[r²SCAN-L] Sr-Ga-Al compound SrGa3Al4 (P4/mmm), Si_{Al} center, 1 in 16: DOS near EF (about ±0.4 eV) = 0.268 states/eV per atom